Compound & Symmetry & Method & Formation energy referenced to the P4/mmm phases of Ni$_{6}$GaSi and Ni$_{6}$AlSi [meV atom⁻¹] \\
\hline
Ni12AlGaSi2 & #139 & DFT-LDA & 1.264 \\